DFT results

formula, symmetry, theory, result
BaGaSn, P63/mmc, r²SCAN, "ε″ (interband, 3 eV) 14; ε″ (interband, 5 eV) 7.1"
CaMg2Sn3, Cmmm, r²SCAN, "ε″ (interband, 0.5 eV) 86; ε″ (interband, 0.75 eV) 51; ε″ (interband, 1 eV) 25; ε″ (interband, 1.25 eV) 14; ε″ (interband, 1.5 eV) 11; ε″ (interband, 2 eV) 16"
K6PuO6, R-3, r²SCAN, separation of the two highest valence bands in the VBM spin channel 0.81 eV; splitting between the highest spin-up and highest spin-down valence states 1.43 eV
Pt6AuAl, P4/mmm, r²SCAN, number of electrons in occupied 5d states per Pt atom 9.0; occupied Pt 5d band centre relative to E_F -3.37 eV; number of electrons in occupied 5d states per Au atom 9.6; occupied Au 5d band centre relative to E_F -4.45 eV; number of electrons in occupied 3p states per Al atom 2.1; occupied Al 3p band centre relative to E_F -5.10 eV
Rh4Ir3Zn, C2/m, r²SCAN, Fermi-level density of states g(E_F) in the presence of SOC 0.78 per eV per atom; atomization energy per atom with SOC 5.32 eV per atom
VWMnCo9, R3m, r²SCAN, minimum Co–Co interatomic distance 2.44 Å; minimum V–Co interatomic distance 2.49 Å; minimum W–Co interatomic distance 2.51 Å; minimum Mn–Co interatomic distance 2.52 Å
Ba2NpI8, C2/m, r2SCAN+U, V_zz(Ba) -4.31 ×10²¹ V/m²; η of the EFG at Ba 0.78; magnitude of the Ba quadrupole coupling constant 24.6 MHz; Ba NQR frequency ν_NQR (highest line) 13.5 MHz
KBa2Bi2O7, I4mm, r²SCAN, dip position in the reflection spectrum 580 nm; reflectivity at the dip wavelength 5 %